DFT results

DD-RSH-CAM predicts that a La(Al) center in ScAl7N8 (space group #8) (ordered alloy, Wyckoff position 2a, coordinated by 4 N at an average distance of 1.91 Å) (remark: less sure for a partly filled d or f shell) has an ε(0/1+) − Ev of 1.11 eV, an Ec − ε(0/1+) of 4.90 eV, an ε(1-/0) − Ev of 5.84 eV and an Ec − ε(1-/0) of 0.17 eV.
DFT (r2SCAN) predicts that Rh interstitial in hydrogenated amorphous silicon nitride (a-SiN:H, 20 at.% H) (mean over the most stable site of each cell) (remark: not checked against measurements; the glass is a bond-switching model; the guest binds to a flaw of the glass in some cells; inside a band) has an ε(2+/3+) − Ev of -0.52 eV.
hybrid DFT (HSE06) gives a Li(Hf) center in monoclinic HfO2 (remark: a charge may not be stable; the host's gap may be too narrow) an ε(0/1+) − Ev of 1.49 eV, an Ec − ε(0/1+) of 4.19 eV, an ε(1-/0) − Ev of 1.53 eV and an Ec − ε(1-/0) of 4.15 eV.
hybrid DFT (HSE06) predicts that the (O(i) + O(i)) complex in β-Si3N4 (space group #176) (lowest formation energy configuration for each q) (remark: not checked against measurements) has an ε(2-/1-) − Ev of 2.48 eV, a d(ET − EV)/dp, -1/-2 level of -1 meV/GPa and a pressure coefficient of EC − ε(-1/-2) of 14 meV/GPa.